Calculated properties

formula; space group; functional; result
YAlWO6; No. 149; PBEsol; "stiffness matrix element C13 107.3 GPa; stiffness matrix element C33 204.6 GPa; stiffness matrix element C44 77.49 GPa; Poisson's ratio ν_H in the Hill approximation 0.301; aggregate compressional wave velocity V_P 6.538 km s⁻¹; v_t (polycrystal) 3.488 km s⁻¹"
Ti2ZnSn; No. 139; PBEsol; "stiffness matrix element C13 93.24 GPa; stiffness matrix element C33 182.8 GPa; stiffness matrix element C44 103.0 GPa; orientationally averaged unscreened plasma frequency 4.024 eV; Drude ħω_p (ab-plane component) 4.259 eV; unscreened plasma frequency along c 3.507 eV"